First-principles data

formula  symmetry  case  theory  remark  result  expt.
ordered MgGe0.5Si0.5O3  #146  -  rigid-ion Morse (force field)  -  atomic volume 9.6 A^3/atom  -
Cs2LiFeF6  #164  on the lattice of Rb2LiFeF6  DFT (PBE)  -  net magnetization 0.50 μB/atom  -
γ-Si3N4  Fd-3m  -  DFT (r2SCAN)  -  calculated electronic band gap 3.88 eV  band gap 4.8 eV (c (cubic))
MgVPBr  #123  -  DFT (r2SCAN)  doubtful: it includes the strain energy of another functional's geometry  ΔE_f -0.62 eV atom⁻¹  -
RhPtCuAl  F-43m  at 6 GPa  DFT (PBE)  -  atomic volume 13.9 A^3/atom  -
ordered Sc0.5Ga0.5N  #166  -  hybrid DFT (HSE06)  -  calculated electronic band gap 2.68 eV  -
Pb2HfSnO6  Pmm2  +1.2% biaxial strain in the (001) plane  CHGNet 0.3.0 (machine-learned potential)  -  atomic volume 14.6 A^3/atom  -
ordered CuGa0.5Al0.5O2  #164  -  SevenNet-0+D3(BJ) (machine-learned potential)  -  atomic volume 10.5 A^3/atom  -